{"compound": "ordered ZnTe₀.₇₅Se₀.₂₅", "space_group": "Cm, No. 8", "method": "Stillinger-Weber (force field)", "transverse acoustic velocity vT in polycrystalline form [km/s]": 1.549, "Debye temperature from elastic constants [K]": 159.3}
{"compound": "La1 O4 Rb2 Y1", "space_group": "P2/m, No. 10", "method": "LDA", "transverse acoustic velocity vT in polycrystalline form [km/s]": 2.882, "Debye temperature from elastic constants [K]": 369.0}
{"compound": "Ge2 Hf1 O8 Pb1", "space_group": "Cmm2, No. 35", "method": "PBEsol", "transverse acoustic velocity vT in polycrystalline form [km/s]": 3.402, "Debye temperature from elastic constants [K]": 504.0}
{"compound": "C3 Cr1 Ti1 W1", "space_group": "P3m1, No. 156", "method": "PBEsol", "transverse acoustic velocity vT in polycrystalline form [km/s]": 4.356, "Debye temperature from elastic constants [K]": 679.7}
{"compound": "Sr3SnSe4", "space_group": "Pm-3m", "method": "LDA", "transverse acoustic velocity vT in polycrystalline form [km/s]": 2.374, "Debye temperature from elastic constants [K]": 258.1}
{"compound": "In1 O3 Sc1", "space_group": "Pnma, No. 62", "method": "PBEsol", "transverse acoustic velocity vT in polycrystalline form [km/s]": 2.966, "Debye temperature from elastic constants [K]": 435.2}
{"compound": "In2AlGaB2As6", "space_group": "P1", "method": "PBEsol", "transverse acoustic velocity vT in polycrystalline form [km/s]": 2.933, "Debye temperature from elastic constants [K]": 352.8}
{"compound": "Ag2 Al1 Gd2 Y1", "space_group": "I4mm, No. 107", "method": "SevenNet-0 (machine-learned potential)", "transverse acoustic velocity vT in polycrystalline form [km/s]": 1.463, "Debye temperature from elastic constants [K]": 169.0}
{"compound": "Al1 As4 B2 Ga1", "space_group": "Pm, No. 6", "method": "PET-OMat-S (machine-learned potential)", "transverse acoustic velocity vT in polycrystalline form [km/s]": 3.458, "Debye temperature from elastic constants [K]": 429.4}
{"compound": "Cd2HgZnTe2SeS", "space_group": "Pmm2", "method": "Stillinger-Weber (force field)", "transverse acoustic velocity vT in polycrystalline form [km/s]": 1.950, "Debye temperature from elastic constants [K]": 212.5}
{"compound": "CaPb3Ga4O10", "space_group": "P1", "method": "MACE-MPA-0+D3(BJ) (machine-learned potential)", "transverse acoustic velocity vT in polycrystalline form [km/s]": 2.395, "Debye temperature from elastic constants [K]": 335.3}
{"compound": "Ca2 Ge2 Se1 Te3", "space_group": "Pm, No. 6", "method": "PET-MAD-S 1.6 (machine-learned potential)", "transverse acoustic velocity vT in polycrystalline form [km/s]": 2.352, "Debye temperature from elastic constants [K]": 251.3}
{"compound": "ZnAl2O4", "space_group": "Cmcm", "method": "PBEsol", "transverse acoustic velocity vT in polycrystalline form [km/s]": 3.786, "Debye temperature from elastic constants [K]": 616.7}
{"compound": "Ag2 Fe1 Pd3", "space_group": "P4/mmm, No. 123", "method": "PBEsol", "remark": "doubtful: it relaxed to a cell whose proportions differ from the given one's by over 8%", "transverse acoustic velocity vT in polycrystalline form [km/s]": 2.219, "Debye temperature from elastic constants [K]": 302.7}
{"compound": "Fe5 Ge1", "space_group": "P-3m1, No. 164", "method": "HSE06", "transverse acoustic velocity vT in polycrystalline form [km/s]": 2.911, "Debye temperature from elastic constants [K]": 416.8}
{"compound": "Ag4 Ba1 S4 Sr1", "space_group": "C2/m, No. 12", "method": "PET-OMAD-S (machine-learned potential)", "transverse acoustic velocity vT in polycrystalline form [km/s]": 1.855, "Debye temperature from elastic constants [K]": 221.1}